According to PBE, ordered In0.5Ga0.5Al2ScO6 in P-1, #2 (remark: doubtful: the cell and its end members may not have kept one structure) has an energy of mixing ΔE_mix (reference states: InScAl2O6 and GaScAl2O6, both in space group P21/c) of 9.297 meV atom⁻¹.